formula & symmetry & case & functional & remark & result \\
\hline
ordered AlP0.5Sb0.5 & R3m & (11-20) face, film 10.3 angstroms in thickness & DFT (PBEsol) & - & mean distance to the nearest neighbour 2.427 Å; distance between the film's outermost nuclei 9.215 Å; shortest distance between two atoms 2.325 Å \\
PdTe2 & P-3m1 & - & WC & doubtful & mean Fermi velocity 6.140 10⁵ m/s \\
SnSi2C3 & P3m1 & - & DFT (PBE) & - & calculated widest gap near the Fermi level 0.752 eV; calculated gap between filled and empty levels 0.752 eV \\
ordered Cs0.5Rb0.5BC7 & Cm & neutral native B interstitial (B_i), 36-atom simulation cell & DFT (PBEsol) & - & net spin moment of the cell 0.999 μB \\
CsSrBr3 & Pnma & (100) face, film 4.2 angstroms in thickness & HSE06@PBE & - & calculated band gap 4.87 eV \\
ScCd3 & P63/mmc & W atom occupying a Sc lattice site (W_Sc), site fraction 1/6 & DFT (PBEsol) & - & lattice constant a 6.205 Å; lattice constant c 4.807 Å; mean distance from the doped site to its 12 nearest neighbours 3.008 Å; change in volume per atom -2.251 % \\
Al2AsSb & C222 & - & DFT (PBEsol) & - & lattice constant a 5.930 Å; lattice constant b 17.71 Å; lattice constant c 5.924 Å \\
ZrGe3Si2N8 & R-3m & Se atom occupying a N lattice site (Se_N) (next to 1 Si), site fraction 1/16 & PET-OMat-S (machine-learned potential) & - & substitution energy 2.99 eV \\